First-principles data

Within DFT-PBEsol, Ag2 La1 Nd1 O4 in No. 119 is found to have an energy of formation of -2.2 eV per atom.
Within DFT-PBE, Co1 Fe1 Ni1 Pb1 in No. 216 is found to have a density of states within about 0.2 eV of the Fermi level of 1.277 states/eV per atom, a mean Fermi velocity of 2.008 10⁵ m/s, a spin polarisation near the Fermi level of -64.74 % and a largest spin moment on one atom of 2.901 μB.
Fe5 Pt1 in No. 65 was studied in MACE-MPA-0 (machine-learned potential), where its bulk modulus equals 197 GPa.
Within DFT (r2SCAN), C14 TiMn2 (biaxially strained by -1.2% in the (0001) plane) is found to have a density of states within about 0.4 eV of the Fermi level of 0.640 states/eV per atom, a spin polarisation near the Fermi level of -17.07 %, a largest spin moment on one atom of 3.337 μB, an energy relative to the unstrained cell of 2.158 meV/atom and a mean in-plane stress, positive in tension of -2.356 GPa.
Within DFT-PBEsol, L12 NiPt3 in Pm-3m (remark: doubtful) is found to have a mean Fermi velocity of 2.945 10⁵ m/s.
Ag2 Bi1 In2 in No. 8 (cell parameters taken from Ag2In2Sn) was studied in AM05 (remark: doubtful: the k-mesh, or the interpolation on it, may be too coarse), where its density of states within about 0.2 eV of the Fermi level equals 0.357 states/eV per atom.
Within DFT-PBE, InGa2AlSb4 in Cm is found to have a volume of 32 Å³ per atom.
Rb8SnGeS8 in F-43m was studied in HSE06@PBE, where its calculated band gap equals 3.2 eV.
Within DFT (r2SCAN), SnGe2SiO8 in C2/m is found to have a shortest distance from O to its first shell of neighbours of 1.772 Å and a longest distance from O to its first shell of neighbours of 2.032 Å.
Within SevenNet-l3i5 (machine-learned potential), Mo1 O6 Se1 in No. 123 (at p = 7.5 GPa) is found to have a volume of 13 Å³ per atom.
Within DFT-PBE, C1 Si1 Ti2 in No. 59 is found to have an energy of formation of -0.6 eV per atom.
Within DFT-PBEsol, a sheet of WSeTe is found to have an ionization potential of 4.9 eV.